Simulation summary

r2SCAN+rVV10 run on cubic C(100) with a BaMoO4(001) overlayer finished: shortest nearest-neighbor distance across the interface = 1.40 Å
r2SCAN+rVV10 with HSE06 band edges run on NaMgF3(001) grown on MgF2(100) finished: valence band offset ΔE_v (positive if lower in MgF2) = -0.0811 eV, conduction band offset ΔE_c (positive if lower in MgF2) = -0.103 eV
r2SCAN+rVV10 run on Pnma SrNbO3(010) on Fm-3m Pb(100) finished: W_sep = 0.994 J/m², shortest nearest-neighbor distance across the interface = 3.41 Å, ΔΦ (SrNbO3 relative to Pb) = -1.58 eV
r2SCAN+rVV10 with HSE06 band edges run on NaCl(100) grown on SrZnO2(001), coincidence cell 2 finished: valence band offset ΔE_v (positive if lower in SrZnO2) = -1.86 eV, conduction band offset ΔE_c (positive if lower in SrZnO2) = 0.968 eV
r2SCAN+rVV10 with HSE06 band edges run on Fe(110)/ZnO(11−20) interface finished: φ_Bn = -0.0433 eV
r2SCAN+rVV10 with HSE06 band edges run on hexagonal C(0001) on a K3Sb(0001) substrate (remark: this method failed a lab check: a barrier's change between two metals on one substrate) finished: φ_Bn = 0.648 eV, φ_Bp = 0.221 eV
PBEsol run on ScTi14Re5OsB18 (space group Amm2) finished: V/N = 10 Å3/atom
r2SCAN+rVV10 run on Ba2SnO4(001) with a hexagonal BN(0001) overlayer finished: W_sep = 0.408 J/m², shortest nearest-neighbor distance across the interface = 2.99 Å, interface dipole = 0.00134 eV